A 2D sheet of monoclinic BiSbSeTe₂ [Cm] (2 layers) was studied in r2SCAN+D3(BJ), where its mean electron effective mass equals 0.10 electron masses.

rhombohedral Sc₄PdZnGa₂ [R3̄m] was studied in DFT-PBEsol, where its formation energy equals -0.66 eV per atom.